## Ti₄ZnC₂ (titanium zinc carbide) [#63]
r²SCAN results
ε2^inter(0.5 eV): 46
ε2^inter(0.75 eV): 33
ε2^inter(1 eV): 28
ε2^inter(1.25 eV): 24
ε2^inter(1.5 eV): 17
ε2^inter(2 eV): 16

## intermetallic Sr₂Au₄Zn₃In [#115]
r²SCAN results
electronic density of states N(EF) with SO coupling: 0.42 per eV per atom

## CsAsP2Se7 [C2]
HSE results
calculated smallest direct gap: 2.30 eV
calculated band gap with SOC: 1.96 eV

## La₂S₅Sb [#55]
r²SCAN results
reflectance (λ = 450 nm): 32 %
reflectance (λ = 550 nm): 32 %
reflectance (λ = 633 nm): 31 %
reflectance (λ = 650 nm): 31 %

## InHfS₂ (indium hafnium sulfide) [#160]
r²SCAN results
occupation n_5s per In atom: 1.6
EF-referenced center of mass of the occupied In 5s partial DOS: -4.27 eV
occupation n_5p per In atom: 1.3
occupation n_5d per Hf atom: 2.8
occupation n_3p per S atom: 4.6
EF-referenced center of mass of the occupied S 3p partial DOS: -4.31 eV

## MgPtTeO6 [P42nm]
r²SCAN results
Pugh's ductility index (B/G): 2.11
longitudinal acoustic velocity: 6.57 km s⁻¹
shear sound velocity: 3.54 km s⁻¹
average elastic wave velocity vm: 3.95 km s⁻¹
TD: 531 K
minimum lattice contribution to the thermal conductivity: 1.5 W/m-K

## Cs₃RbMo₂S₈ (cesium rubidium molybdenum sulfide) [#164]
r²SCAN+rVV10 results
in-plane (ab) electron effective mass: 1.6 m_0
electron effective mass along c: 2.8 m_0

## PdSnS4 [P2/m]
r²SCAN+SOC results
spin-orbit-induced spin splitting in the valence band: 0.00 meV
valence-band linear Rashba/Dresselhaus spin-splitting coefficient: 0.00 eV Å
CB spin splitting: 0.00 meV
spin-splitting parameter α of the conduction band: 0.00 eV Å